Calculated properties

Crystal; Symmetry; System; Theory; Remark; Result
PbPSe3; -; sheet, on the lattice of PbPTe3; GGA-PBEsol; -; ionization potential 5.72 eV
CuMgO6Zn4; P3m1; -; GGA-PBE; -; volume 12.3 Å³/atom
B2NP; R3m; -; r²SCAN; -; lowest optical phonon at the zone centre (negative if imaginary) 307.5 cm⁻¹
ordered In0.25Ga0.5Al0.25P; P-4m2; uniaxial ε_[001] = +4.5%, ε_⊥ = 0; GGA-PBEsol; without LO-TO splitting; highest zone-center phonon 422 cm-1
ordered PbS0.5Se0.5; C2/m; +1% (001) biaxial strain; PET-MAD-S 1.6 (machine-learned potential); -; "energy relative to the unstrained cell 1.578 meV/atom; mean in-plane stress, positive in tension 0.880 GPa"
monoclinic Cr3Te4; -; FM spin arrangement; GGA-PBE; doubtful: it includes the strain energy of another functional's geometry; formation energy -0.25 eV/atom
As2Sb2SeTe5; Cm; -; PBE+D3(BJ); -; mean distance from the As site to its 5 nearest neighbours 2.887 Å
CNTa2Ti2; Pm; cell parameters taken from Hf2Ti2CN; rev-vdW-DF2; -; density of states within about 0.2 eV of the Fermi level 0.512 states/eV per atom